Calculations on O vacancy in Ti3W(PO4)6 [R3] (site 9b at 0.02 0.82 0.05) with HSE06 (remark: further charges may be stable) yield a (2+/+) charge transition level above the VBM of 2.86 eV, a (2+/+) charge transition level below the CBM of 1.07 eV, a (+/0) charge transition level above the VBM of 3.06 eV and a (+/0) charge transition level below the CBM of 0.87 eV.
With r2SCAN with HSE06 band edges, we obtain for a Te vacancy in MoO<sub>7</sub>TeZn<sub>2</sub> [No. 4] (remark: further charges may be stable) a (2+/+) charge transition level above the VBM of 0.35 eV, a (2+/+) charge transition level below the CBM of 4.45 eV, a (+/0) charge transition level above the VBM of 1.69 eV, a (+/0) charge transition level below the CBM of 3.11 eV, a (0/2-) charge transition level above the VBM of 2.64 eV and a (0/2-) charge transition level below the CBM of 2.16 eV.
With HSE06, we obtain for a Si atom occupying a Ga lattice site in orthorhombic GaLaO<sub>3</sub> [No. 62] (remark: further charges may be stable) a (+/0) charge transition level above the VBM of 5.42 eV and a (+/0) charge transition level below the CBM of 0.00 eV.
Calculations on a Bi vacancy in guanajuatite (Bi<sub>2</sub>Se<sub>3</sub>) (Wyckoff 4c, x = 0.01, y = 0.25, z = 0.17) with HSE06 yield a (3+/+) charge transition level above the VBM of 0.47 eV, a (3+/+) charge transition level below the CBM of 1.06 eV, a (+/3-) charge transition level above the VBM of 0.85 eV and a (+/3-) charge transition level below the CBM of 0.68 eV.